DFT results

Q: What does DFT-r2SCAN give for Ir2Ag3 [R-3m] (remark: without LO-TO splitting)?
A: The top zone-centre optical mode is 181 1/cm.

Task: estimate the DFT-r2SCAN result for L12 Pt3Ti (uniaxially strained by +2% along [111]) (remark: without LO-TO splitting).
Answer: top zone-centre optical mode 177 1/cm